Cu₂Zn₂MnZr (Imm2); HSEsol (remark: doubtful: it includes the strain energy of another functional's geometry); energy of mixing from ZrMnZn4 and ZrMnCu4 in the F-43m structure: -59.73 meV/atom
CuZn₃MnZr (R3m); hybrid DFT (HSE06) (remark: doubtful: it includes the strain energy of another functional's geometry); energy of mixing from ZrMnZn4 and ZrMnCu4 in the F-43m structure: -29.68 meV/atom